Calculated properties

## NaCa3Bi2H (space group Immm)
HISS+SOC results
calculated direct gap Eg,dir: 1.641 eV

## K6O2Se(11-20) surface (space group P-31m), 6.9 Å film
HSE06 hybrid DFT results
calculated direct gap Eg,dir: 1.688 eV

## Al3PAs2(100) surface (space group I-4m2), 4.0 Å film
HSE12 results
calculated direct gap Eg,dir: 3.178 eV

## LaRhAsF(101) surface (space group P4/nmm), 7.3 Å film
HSE06 hybrid DFT results
calculated direct gap Eg,dir: 0.818 eV